DFT results

clean (0001) surface of cobalt, surface Co atom (bonded to 9 Co, and to C and W of the adsorbate; 0.1 Å above the adsorbate-free surface's top heavy atom; one of 2 alike) beside intact adsorbed W(CO)6, coverage 1.19 per nm² / PBEsol ΔSCF on r2SCAN+rVV10 geometries (remark: its lab check passed, but had no case like this; its calibration, in a metal, may not carry over; at best metastable, as a reacted form is lower; about the mean of a spin-split line) / Co 2p3/2 binding energy (referenced to the Fermi level, calibrated to one measured line): 778.45 eV